Calculated properties

r2SCAN with spin–orbit coupling run on BiAsTe3 (P21/m, #11) finished: valence spin splitting = 0.00 meV, valence spin splitting coefficient α = 0.00 eV Å, conduction spin splitting = 0.00 meV, conduction spin splitting coefficient α = 0.00 eV Å
r2SCAN with spin–orbit coupling run on RhTe6Br3 (R-3c) finished: valence spin splitting = 0.00 meV, valence spin splitting coefficient α = 0.00 eV Å, conduction spin splitting = 0.00 meV, conduction spin splitting coefficient α = 0.00 eV Å
r2SCAN with spin–orbit coupling run on C12H15ClN4O7 (P-1, #2) finished: valence spin splitting = 0.00 meV, valence spin splitting coefficient α = 0.00 eV Å, conduction spin splitting = 0.00 meV, conduction spin splitting coefficient α = 0.00 eV Å
r2SCAN with spin–orbit coupling run on CuInHfTe3 (copper indium hafnium telluride) (P21/m, #11) finished: valence spin splitting = 0.00 meV, valence spin splitting coefficient α = 0.00 eV Å, conduction spin splitting = 0.00 meV, conduction spin splitting coefficient α = 0.00 eV Å
r2SCAN with spin–orbit coupling run on AuAsTe2 (P2, #3) finished: valence spin splitting = 0.00 meV, valence spin splitting coefficient α = 0.15 eV Å, conduction spin splitting = 39 meV
r2SCAN with spin–orbit coupling run on BaBi2Mo4O16 (barium bismuth molybdenum oxide) (C2/c, #15) finished: valence spin splitting = 0.00 meV, valence spin splitting coefficient α = 0.00 eV Å, conduction spin splitting = 0.00 meV, conduction spin splitting coefficient α = 0.00 eV Å
r2SCAN with spin–orbit coupling run on Ag3Ge5P6 (I-43m, #217) finished: valence spin splitting = 0.00 meV, conduction spin splitting = 0.00 meV
r2SCAN with spin–orbit coupling run on Fr2S3 (Cmc21) finished: valence spin splitting = 25 meV, conduction spin splitting = 2 meV, conduction spin splitting coefficient α = 0.06 eV Å